Computed values

Sc2InAlN4 [P2/m] by GGA-PBEsol → average volume per atom 11 Å³/atom
Mn6SSe2Te3 [Pm] by MACE-MPA-0 (machine-learned potential) (remark: not the ground state) → average volume per atom 29 Å³/atom